First-principles data

DFT (PBEsol) predicts that BaTeO3 (P21/m) has a lowest zone-center optical phonon frequency (negative if imaginary) of 39.81 cm^-1.
r2SCAN meta-GGA predicts that hexagonal MgTi5 (#187) (15 GPa) has a lowest zone-center optical phonon frequency (negative if imaginary) of 42.23 cm^-1.
SOGGA gives ScSbSe (P4/nmm) a lowest zone-center optical phonon frequency (negative if imaginary) of 48.45 cm^-1.
HSE06 hybrid DFT predicts that vacancy-ordered double perovskite Cs2HfBr6 (#225) has a cell volume per atom of 38.2 Å³/atom.
HSEsol predicts that tetragonal MgCdSe2 (#115) (biaxial ε_∥ = -2.4%, (001) plane) has a calculated lowest direct bandgap of 2.314 eV.
HLE16 predicts that Sr4B2O6BrCl (P3m1) (on the lattice of Ba4B2O6BrCl) has a mean clamped-ion dielectric constant of 2.404, an orientationally averaged refractive index in the long-wavelength limit of 1.550 and an optical birefringence (extraordinary minus ordinary) of -0.078.
AM05 gives tetragonal Ru3RhSn8 (#89) (biaxial ε_∥ = +1%, (100) plane) a density of states within about 0.4 eV of the Fermi energy of 0.574 states/eV per atom.
r2SCAN+rVV10+SOC predicts that MgHgC4N4S4 (I-4) (remark: doubtful: it relaxed to a cell whose proportions differ from the given one's by over 8%) has a calculated VBM–CBM gap of 2.80 eV.